Calculated properties

formula  symmetry  system  theory  remark  interstitial F–vacancy binding energy without zero-point correction (positive = attractive) [eV]  trapping energy of interstitial fluorine at the vacancy (positive if trapping is favourable, including r2SCAN zero-point energy) [eV]
VN  P-6m2  F trapped at a vacancy of N, F next to 6 V and 8 N  PBEsol on rescaled r2SCAN geometries  not checked against measurements  5.54  5.60
HfC  Fm-3m  F bound to the Hf vacancy, F next to 5 Hf and 1 C, host C displaced off the lattice sites  RPBE on rescaled r2SCAN geometries  not checked against measurements; the lone vacancy reconstructs, with host C displaced off the lattice sites  5.15  5.16